We ran transition-state theory on HSE06-D3(BJ)//r²SCAN+rVV10 on the reaction [C6H5N]H* + Hf(NMe2)4 → [C6H5N]Hf(NMe2)3* + HNMe2 (Hf(NMe2)4 = tetrakis(dimethylamido)hafnium) at a full inhibitor layer of aniline (bound by aniline + OH* → C6H6N* + H2O; 3.9 per nm²) on amorphous Ta2O5 film surface with an areal OH density of 4.7/nm² (1.27 nm² cell, gas at 10 Pa) (remark: not checked against measurements; from a constrained structure, not a true saddle; one patch of a glass that a learned potential made; the slab has a lower form; with estimated vibrations) and found that its Arrhenius activation energy of the reaction from the adsorbed state at 250 °C is 1.62 eV, its lg(k/s⁻¹) for the reaction starting from the adsorbed state, 250 °C is -7.2 and its decadic logarithm of the reaction probability per incident molecule at 250 °C is -19.5. We ran transition-state theory on optB88-vdW//r²SCAN+rVV10 on the reaction O-H* + MoCl5 → O-MoCl4* + HCl at a full inhibitor layer of HCOOH (bound by HCOOH + OH* → CHO2* + H2O; 4.5 per nm²), less one molecule per cell, on amorphous Al2O3 film surface with an areal OH density of 7.2/nm² (1.11 nm² cell, gas at 10 Pa) (remark: not checked against measurements; one patch of a glass that a learned potential made; the slab has a lower form; with estimated vibrations) and found that its Arrhenius activation energy of the reaction from the adsorbed state at 400 °C is 2.05 eV, its lg(k/s⁻¹) for the reaction starting from the adsorbed state, 400 °C is -2.2, its log10 kr (reverse reaction, kr in s⁻¹) at 400 °C is 5.2 and its decadic logarithm of the reaction probability per incident molecule at 400 °C is -8.0. When the reaction [C5H6O2]H* + Hf(MeCp)2Me(OMe) → [C5H6O2]Hf(MeCp)2(OMe)* + CH4 (Hf(MeCp)2Me(OMe) = methoxo(methyl)bis(methylcyclopentadienyl)hafnium) at a full inhibitor layer of acetylacetone (enol) (bound by Hacac → C5H7O2* + ½ H2; 2.5 per nm²) on clean Ru(0001) surface (1.57 nm² cell, gas at 10 Pa) is calculated with transition-state theory on rev-vdW-DF2//r²SCAN+rVV10 (remark: not checked against measurements; with estimated vibrations), the Arrhenius activation energy of the reaction from the adsorbed state at 250 °C is 1.11 eV, the lg(k/s⁻¹) for the reaction starting from the adsorbed state, 250 °C is -0.2, the log10 kr (reverse reaction, kr in s⁻¹) at 250 °C is -4.6, the activation energy from the local Arrhenius slope for gaseous product desorption at 250 °C is 0.34 eV, the log10 k_des (k_des in s⁻¹) for the gaseous product at 250 °C is 12.0 and the decadic logarithm of the reaction probability per incident molecule at 250 °C is -11.7. We ran transition-state theory on r²SCAN+rVV10 on the reaction [C6H13S]* + HfCl4 → Cl* + [C6H13S]HfCl3 at a full inhibitor layer of hexanethiol (bound by HexSH + OH* → C6H13S* + H2O; 4.2 per nm²) on amorphous HfO2 film surface with an areal OH density of 6.7/nm² (1.19 nm² cell, gas at 10 Pa) (remark: not checked against measurements; from a constrained structure, not a true saddle; one patch of a glass that a learned potential made; the top may be a constrained point on the way into the layer; with estimated vibrations) and found that its Arrhenius activation energy of the reaction from the adsorbed state at 250 °C is 1.02 eV, its log10 of the attempt frequency for reaction from the adsorbed state in s⁻¹ at 250 °C is 13.1, its lg(k/s⁻¹) for the reaction starting from the adsorbed state, 250 °C is 3.3 and its decadic logarithm of the reaction probability per incident molecule at 250 °C is -7.8. When the reaction C2H3O2* + H2 → AcOH + H* at a full inhibitor layer of acetic acid (bound by AcOH + OH* → C2H3O2* + H2O; 4.1 per nm²) on amorphous TiO2 with 4.1 OH per nm² (1.46 nm² cell, gas at 10 Pa) is calculated with transition-state theory on rev-vdW-DF2//r²SCAN+rVV10 (remark: r2SCAN+rVV10 missed its lab check on layers' densities and losses; a higher saddle may lie on the way; one patch of a glass that a learned potential made), the Arrhenius activation energy of the reaction from the adsorbed state at 250 °C is 1.62 eV, the lg(k/s⁻¹) for the reaction starting from the adsorbed state, 250 °C is -4.2, the log10 kr (reverse reaction, kr in s⁻¹) at 250 °C is 10.5 and the decadic logarithm of the reaction probability per incident molecule at 250 °C is -18.9. We ran transition-state theory on HSE06-D3(BJ)//r²SCAN+rVV10 on the reaction O-H* + Ru(EtCp)2 → O-Ru(EtCp)* + EtCpH (Ru(EtCp)2 = bis(ethylcyclopentadienyl)ruthenium) at a full inhibitor layer of benzoic acid (bound by PhCOOH + OH* → C7H5O2* + H2O; 0.7 per nm²) on model SiOCH: methylated a-SiO2, 2.8 Si-CH3 nm⁻², 1.4 OH nm⁻² (1.45 nm² cell, gas at 10 Pa) (remark: not checked against measurements; an unconfirmed saddle; one patch of a glass that a learned potential made; the slab may have a lower form; with estimated vibrations) and found that its Arrhenius activation energy of the reaction from the adsorbed state at 250 °C is 2.53 eV, its lg(k/s⁻¹) for the reaction starting from the adsorbed state, 250 °C is -11.1, its log10 kr (reverse reaction, kr in s⁻¹) at 250 °C is 9.3 and its decadic logarithm of the reaction probability per incident molecule at 250 °C is -22.7. When the reaction MoO2Cl2 → MoO2Cl* + Cl* at a full inhibitor layer of (diethylamino)trimethylsilane (bound by SiMe3(NEt2) → C4H10N* + SiC3H9*; 1.3 per nm²) on clean Mo(110) surface (1.54 nm² cell, gas at 10 Pa) is calculated with transition-state theory on optB88-vdW//r²SCAN+rVV10 (remark: not checked against measurements; a lower path may exist; from a constrained structure, not a true saddle; the inhibitors move aside, over an unknown barrier; the top may be a constrained point on the way into the layer; with estimated vibrations), the Arrhenius activation energy of the reaction from the adsorbed state at 400 °C is 0.77 eV, the lg(k/s⁻¹) for the reaction starting from the adsorbed state, 400 °C is 8.1, the log10 kr (reverse reaction, kr in s⁻¹) at 400 °C is -12.6 and the decadic logarithm of the reaction probability per incident molecule at 400 °C is -1.8. We ran transition-state theory on rev-vdW-DF2//r²SCAN+rVV10 on the reaction [C2H3O2]* + Ru(tmm)(CO)3 → [C2H3O2]Ru(tmm)(CO)2* + CO (Ru(tmm)(CO)3 = tricarbonyl(trimethylenemethane)ruthenium) at a full inhibitor layer of acetic acid (bound by AcOH → C2H3O2* + H*; 3.2 per nm²), less one molecule per cell, on clean TiSi2(001) with the C54 structure (1.57 nm² cell, gas at 10 Pa) (remark: not checked against measurements; an unconfirmed saddle; its electronic state is in doubt; the slab has a lower form; with estimated vibrations) and found that its Arrhenius activation energy of the reaction from the adsorbed state at 250 °C is 1.17 eV and its lg(k/s⁻¹) for the reaction starting from the adsorbed state, 250 °C is 1.8. When the reaction Hf(NMe2)4 → C8H23HfN4* + H* (by C-H scission; Hf(NMe2)4 = tetrakis(dimethylamido)hafnium) at a full inhibitor layer of methoxytrimethylsilane (bound by SiMe3(OMe) → SiC4H11O* + ½ H2; 2.7 per nm²) on clean W(110) surface (1.48 nm² cell, gas at 10 Pa) is calculated with transition-state theory on optB88-vdW//r²SCAN+rVV10 (remark: not checked against measurements; an unconfirmed saddle; with estimated vibrations), the Arrhenius activation energy of the reaction from the adsorbed state at 250 °C is 1.24 eV, the lg(k/s⁻¹) for the reaction starting from the adsorbed state, 250 °C is -3.4, the log10 kr (reverse reaction, kr in s⁻¹) at 250 °C is 8.6 and the decadic logarithm of the reaction probability per incident molecule at 250 °C is -15.9. We ran transition-state theory on r²SCAN+rVV10 on the reaction MoO2Cl2 → MoO2Cl2(Cl)* (in which the surface's Si-Cl bond parts, with what it took from the surface in brackets) on Si(100)-(2×1) with two Cl per dimer, one on each dimer atom (1.18 nm² cell, gas at 10 Pa) (remark: this method missed its lab check on sticking probabilities) and found that its Arrhenius activation energy of the reaction from the adsorbed state at 250 °C is 0.43 eV, its log10 of the attempt frequency for reaction from the adsorbed state in s⁻¹ at 250 °C is 10.9, its lg(k/s⁻¹) for the reaction starting from the adsorbed state, 250 °C is 6.7, its log10 kr (reverse reaction, kr in s⁻¹) at 250 °C is 6.5 and its log10(forward TOF / s⁻¹) at 250 °C, without the back reaction is -3.4. We ran transition-state theory on rev-vdW-DF2//r²SCAN+rVV10 on the reaction N-H* + WF6 → N-WF5* + HF on amorphous Si3N4 with 4.3 NH2 and 4.3 NH per nm² (1.16 nm² cell, gas at 10 Pa) (remark: this method missed its lab check on sticking probabilities; its edge-sharing tetrahedra may be unusually reactive; one patch of a glass that a learned potential made; the adsorbed molecule has a nearly broken bond; the saddle may be that of another motion; the slab has a lower form) and found that its Arrhenius activation energy of the reaction from the adsorbed state at 250 °C is 0.66 eV and its lg(k/s⁻¹) for the reaction starting from the adsorbed state, 250 °C is 9.5. When the reaction [C4H7O]* + MoO2Cl2 → Cl* + [C4H7O]MoO2Cl* at a full inhibitor layer of butanal (bound by butanal → C4H7O* + ½ H2; 5.6 per nm²) on bare TiN(100) (1.78 nm² cell, gas at 10 Pa) is calculated with transition-state theory on optB88-vdW//r²SCAN+rVV10 (remark: not checked against measurements; from a constrained structure, not a true saddle; its electronic state is in doubt; the top may be a constrained point on the way into the layer; with estimated vibrations), the Arrhenius activation energy of the reaction from the adsorbed state at 400 °C is 1.20 eV, the lg(k/s⁻¹) for the reaction starting from the adsorbed state, 400 °C is 3.0 and the log10(forward TOF / s⁻¹) at 400 °C, without the back reaction is -4.7.